First-principles data

According to GGA-PBEsol, Mo substituting for Zr in Hf2ZrCN2 (I4/mmm) (1 in 5) has a density of states within about 0.4 eV of the Fermi level of 0.256 states/eV per atom.
At the r2SCAN meta-GGA level, As4BiP2Pd8SbSr4 (I4mm) shows a density of states within about 0.4 eV of the Fermi level of 0.406 states/eV per atom and an energy of mixing from Sr2Pd4As2SbP and Sr2Pd4As2BiP in the P4mm structure of 0.904 meV/atom.
According to GGA-PBE, Ga incorporated on the Si sublattice in LaNi2SiSn (I4mm) (1 in every 5 substituted) has a density of states within about 0.4 eV of the Fermi level of 0.737 states/eV per atom.
At the GGA-PBE level, a neutral Zr vacancy (8-fold site) in Zr4Al3 (Cmmm) (28-atom cell) shows a density of states within about 0.4 eV of the Fermi level of 0.706 states/eV per atom.
According to GGA-PBEsol, Co9MoTa2 (R-3m) has a density of states within about 0.4 eV of the Fermi level of 0.981 states/eV per atom.
According to DFT-LDA, a neutral O monovacancy (site 4 of 8) in NbO8Ti2W (Pm) (24 atoms per supercell) has a density of states within about 0.4 eV of the Fermi level of 0.408 states/eV per atom.
According to r²SCAN+rVV10, Br incorporated on the S sublattice (next to 2 Mo and 1 Zr) in MoS4Zr (Pmma) (with 12.5% bromine) has a density of states within about 0.4 eV of the Fermi level of 0.425 states/eV per atom.
According to rev-vdW-DF2, Cl2Sb2WZr (P-6m2) has a density of states within about 0.4 eV of the Fermi level of 0.445 states/eV per atom.
According to DFT-LDA, C3Mo2W (P-6m2) has a density of states within about 0.4 eV of the Fermi level of 0.200 states/eV per atom.
At the r2SCAN meta-GGA level, Ni incorporated on the Fe sublattice in CoFe2Mn (P2/m) (with 6.25% nickel) shows a density of states within about 0.4 eV of the Fermi level of 0.602 states/eV per atom, a spin polarisation near the Fermi level of -34.52 %, a net spin moment of the cell of 81.44 μB and a largest spin moment on one atom of 3.282 μB.
At the r2SCAN meta-GGA level, Co4Fe6NiPt (C2/m) shows a density of states within about 0.4 eV of the Fermi level of 0.659 states/eV per atom, a spin polarisation near the Fermi level of -62.86 % and a largest spin moment on one atom of 2.975 μB.
At the GGA-PBEsol level, Nb substituting for Ta (site 2 of 3) in HfTa2C3 (P2/m) (12.5% Nb) shows a density of states within about 0.4 eV of the Fermi level of 0.289 states/eV per atom.
According to vdW-DF2, Sb substituting for Se in MoVS3Se (P3m1) (1 in 4) has a density of states within about 0.4 eV of the Fermi level of 0.471 states/eV per atom, a spin polarisation near the Fermi level of -22.47 % and a largest spin moment on one atom of 0.741 μB.
According to GGA-PBE, a sheet of BrCY has a density of states within about 0.4 eV of the Fermi level of 0.244 states/eV per atom.
At the GGA-PBE level, Sb2Te3 (Immm) shows a density of states within about 0.4 eV of the Fermi level of 0.619 states/eV per atom.
At the r2SCAN meta-GGA level, a neutral H interstitial in W3Mo2 (I4/mmm) (25-atom cell) (remark: doubtful) shows a density of states within about 0.4 eV of the Fermi level of 0.505 states/eV per atom.